Crystal  Case  Method  Remark  s-like net spin within the atom's PAW radius [electrons]  α minus β p-electron population in the atom's PAW sphere [electrons]  Local d spin magnetization in the PAW sphere [electrons]
amorphous In-Ga oxide (In:Ga = 1:2)  Ga atom (neighbours O at 1.81, 1.85 and 1.90 Å; H at 1.58 Å; nearest metal In at 2.95 Å; 1.58 Å from the defect) at an O vacancy holding one H (charge 0; as H on metal; the missing O was bonded to 1 In and 3 Ga; nearest metals Ga at 1.4 Å, Ga at 2.2 Å, In at 2.3 Å, Ga at 2.7 Å and Ga at 3.3 Å)  HSE06 on r²SCAN geometries  a learned potential made the glass; it may ionize in a larger cell; this form is never the stable one in HSE06  0.044  0.044  0.001
In-Ga-Zn oxide (amorphous, 2:1:3 metal atomic ratio)  In atom (neighbours O at 2.06, 2.07, 2.12, 2.28 and 2.51 Å; nearest metal Ga at 2.90 Å; 4.53 Å from the defect) at an O vacancy with one H 2.9 Å away (charge 0; as H on metal; the missing O was bonded to 3 In; the metals nearest to the vacant site are In at 2.1 Å, In at 2.5 Å, In at 2.6 Å, Ga at 2.7 Å and Ga at 3.1 Å)  HSE06 on r²SCAN geometries  a learned potential made the glass; the structure isn't a minimum in HSE06; it may ionize in a larger cell; this form is never the stable one in HSE06  0.002  0.000  0.000